formula; system; method; remark; zero-point correction to the adsorption energy before reaction [eV]
hydroxylated (110) face of rutile SnO2 with 4.7 terminal OH and 4.7 bridging OH per nm²; reaction O-H* + GaEt3 → O-GaEt2* + C2H6 (first ligand exchange), A = 1.29 nm² per surface cell; r2SCAN+rVV10; sensitive to the slab's thickness; 0.01
α-cristobalite SiO2(101) with 4.9 single silanols per nm²; "reaction O-SiH2I* + H → O-SiH2* + HI (ligand's removal by a hydrogen atom; following O-H* + SiH2I2 → O-SiH2I* + HI; the grafted Si is bonded to one O of the surface), 1.63 nm² cell"; r2SCAN+rVV10; no other adsorption site was searched; 0.02